We ran DFT (LDA) on Ge2Nb3C3Sn2 [R3m, No. 160] and found that its energy of formation is 0.4 eV per atom.